Calculated properties

DFT-r2SCAN gives PdV6Ge (space group Pm-3, #200) an ε2^inter(0.5 eV) of 96, an ε2^inter(0.75 eV) of 58, an ε2^inter(1 eV) of 49, an ε2^inter(1.25 eV) of 53, an ε2^inter(1.5 eV) of 48 and an ε2^inter(2 eV) of 31.
DFT-r2SCAN gives Ag16Ca6P (space group Im-3m, #229) an ε2^inter(3 eV) of 4.2 and an ε2^inter(5 eV) of 3.7.
DFT-r2SCAN predicts that Mg2AgAuGa (space group P21/m) has an ε2^inter(3 eV) of 12 and an ε2^inter(5 eV) of 3.0.
DFT-r2SCAN gives PtRh2La (space group R-3m, #166) an ε2^inter(0.5 eV) of 68, an ε2^inter(0.75 eV) of 68, an ε2^inter(1 eV) of 53, an ε2^inter(1.25 eV) of 48, an ε2^inter(1.5 eV) of 42 and an ε2^inter(2 eV) of 26.